Within DFT-LDA, dialuminum tritelluride (Al2Te3) (I41md, tetragonal) is found to have a volume of 33.5 Å³/atom.
Within MACE-MPA-0 (machine-learned potential), LaHf3 (Cmmm, orthorhombic) is found to have a formation energy of 0.24 eV/atom.
Within HSE06 hybrid DFT, Sn4AsIBr4 (Cm, monoclinic) is found to have a formation energy of -0.57 eV/atom.
Within PET-OMat-S (machine-learned potential), IrPdSi (F-43m, cubic) (remark: without LO-TO splitting) is found to have a highest zone-center phonon frequency of 349 cm-1.
Within HSE06 hybrid DFT, Nb4Mo (I4/m, tetragonal) (under biaxial strain of +1% in the (001) plane) is found to have a density of states within about 0.2 eV of the Fermi level of 0.894 states/eV per atom.
ordered Zr0.5Ti0.5Te2 (C2/m, monoclinic) (P = 3 GPa) was studied in LDA (VWN), where its density of states within about 0.2 eV of the Fermi level equals 0.403 states/eV per atom.
Within DFT-LDA, SrPtWO6 (P312, trigonal) is found to have a calculated smallest direct gap of 1.913 eV.
Within DFT-LDA, AuIn5 (P4/mmm, tetragonal) is found to have a calculated band gap of 0.00 eV.
Ga2InSbTe6 (Cm, monoclinic) was studied in rVV10, where its formation energy equals -0.16 eV/atom.
Within r2SCAN meta-GGA, V2Se3 (R-3c, rhombohedral) (remark: not the ground state; doubtful) is found to have a lowest optical phonon at the zone centre (negative if imaginary) of 90.42 cm⁻¹.
Within HSE06 hybrid DFT, Sn2PbO6 (Cm, monoclinic) is found to have a bulk modulus of 129 GPa.
Within r2SCAN meta-GGA, Hf2TiS3Se3 (R3, rhombohedral) (remark: doubtful: it includes the strain energy of another functional's geometry) is found to have a formation energy of -1.58 eV/atom.
Ti2WGe2Si4 (C222, orthorhombic) was studied in DFT-LDA, where its density of states within about 0.2 eV of the Fermi level equals 0.282 states/eV per atom.
FePt2Ni (P4/mmm, tetragonal) ((001) in-plane biaxial strain of +1%, no out-of-plane cell relaxation) was studied in DFT-LDA, where its net magnetic moment equals 1.13 μB/atom.
Fr2CaCl4 (I4/mmm, tetragonal) was studied in DFT (PBEsol) (remark: doubtful), where its hole mass (harmonic mean over directions) equals 2.392 m_e.
Cd6S3SeTe2 (C2/m, monoclinic) was studied in DFT (PBEsol), where its density of states within about 0.4 eV of the Fermi level equals 0.216 states/eV per atom.
Within r2SCAN meta-GGA, VCo3Al2 (P4/mmm) is found to have a density of 6.708 g/cm³, a mean distance to the nearest neighbour of 2.455 Å, a lattice constant a of 2.841 Å, a lattice constant c of 8.639 Å and a mean distance from the V site to its 14 nearest neighbours of 2.625 Å.
Within DFT (PBEsol), BeZn3S2TeSe (Amm2, orthorhombic) is found to have a bulk modulus of 69 GPa.
K2BaTa2O7 (I4/mmm, tetragonal) (P = 8 GPa) was studied in HSE06 hybrid DFT, where its lattice constant a equals 3.950 Å, its lattice constant c equals 21.27 Å, its density equals 6.898 g/cm³, its mean distance to the nearest neighbour equals 2.104 Å, its shortest distance from O to its first shell of neighbours equals 1.826 Å and its longest distance from O to its first shell of neighbours equals 2.141 Å.
CaLuRh2 (P4/mmm, tetragonal) was studied in DFT (PBEsol), where its formation energy equals -0.61 eV/atom.
Within CAM-B3LYP, zinc monosulfide (ZnS) (P63mc, hexagonal) (-0.5% uniaxial deformation along [1-100]) is found to have a calculated smallest direct gap of 6.020 eV. Measurements on unstrained ZnS (zincblende, F-43m) find a band gap of 3.8 eV (direct).
Ga2Al5P4As3 (R3m, rhombohedral) was studied in PET-OMat-S (machine-learned potential), where its shear modulus (Hill average) equals 43.29 GPa, its Young's modulus (Hill average) equals 108.4 GPa, its elastic constant C11 equals 138.4 GPa, its elastic constant C12 equals 44.84 GPa, its elastic constant C13 equals 35.29 GPa and its elastic constant C33 equals 148.8 GPa.
Within DFT (PBEsol), Sr2La4Pd3Pt3 (I4/mmm, tetragonal) is found to have a volume of 24.0 Å³/atom.
Within DFT-LDA, H2SeCl (P1) (remark: doubtful) is found to have a volume of 16.6 Å³/atom.